Simulation summary

Fe2Sr2O5 in Fmmm, No. 69 by r2SCAN+U → density ρ 4.94 g cm⁻³, energy above the convex hull of competing phases 26 meV/atom
CoFe2B in I-4, No. 82 by r²SCAN → density ρ 7.79 g cm⁻³, energy above the convex hull of competing phases 109 meV/atom, E_coh 5.20 eV per atom, total DOS at the Fermi energy 0.52 per eV per atom
K2AgAs in Cmcm by r2SCAN+rVV10 → density ρ 3.74 g cm⁻³, energy above the convex hull of competing phases -40 meV/atom, E_coh 2.51 eV per atom
NbTi4S5 in P-6m2, No. 187 by r²SCAN → density ρ 4.92 g cm⁻³, energy above the convex hull of competing phases 12 meV/atom, E_coh 5.53 eV per atom, total DOS at the Fermi energy 0.43 per eV per atom
VMn2NiO6 in P1, No. 1 by r2SCAN+rVV10 → density ρ 5.43 g cm⁻³, energy above the convex hull of competing phases 17 meV/atom, E_coh 5.50 eV per atom
Mn4AsCl5 in P-1, No. 2 by r2SCAN+U+rVV10 → density ρ 3.53 g cm⁻³
Tl4Na2SCl4 in P4/mnc, No. 128 by r2SCAN+rVV10 → density ρ 5.85 g cm⁻³, energy above the convex hull of competing phases 112 meV/atom, E_coh 3.05 eV per atom
ReSr2LiH6 in Fm-3m, No. 225 by PBE → density ρ 5.48 g cm⁻³, energy above the convex hull of competing phases 12 meV/atom, E_coh 3.05 eV per atom
KSr2I4Br in I4/mcm by r2SCAN+rVV10 → density ρ 4.46 g cm⁻³, energy above the convex hull of competing phases 31 meV/atom, E_coh 3.47 eV per atom
MoAlLi6O7F in F-43m, No. 216 by r²SCAN → density ρ 3.97 g cm⁻³, energy above the convex hull of competing phases 225 meV/atom, E_coh 4.81 eV per atom
cubic perovskite HgCsF3 by PBE → density ρ 6.38 g cm⁻³, energy above the convex hull of competing phases -29 meV/atom, E_coh 2.86 eV per atom
CsCN in R3m, No. 160 by r²SCAN → density ρ 3.46 g cm⁻³, E_coh 4.74 eV per atom; vs experiment: CsCN (cubic, Pm-3m): density = 3.34 g/cm³ (298 K)
Ti4ZrC5 in I4/m, No. 87 by PBE → density ρ 5.27 g cm⁻³, energy above the convex hull of competing phases 53 meV/atom, E_coh 7.45 eV per atom, total DOS at the Fermi energy 0.15 per eV per atom
AlFeBi2O6 in C2/m, No. 12 by PBEsol → density ρ 7.59 g cm⁻³
AlLi3 in Fm-3m, No. 225 by PBE → density ρ 1.18 g cm⁻³, energy above the convex hull of competing phases 40 meV/atom, E_coh 2.15 eV per atom, total DOS at the Fermi energy 0.41 per eV per atom
FeScO3 in R3m by r2SCAN+U+rVV10 → density ρ 4.40 g cm⁻³, energy above the convex hull of competing phases 54 meV/atom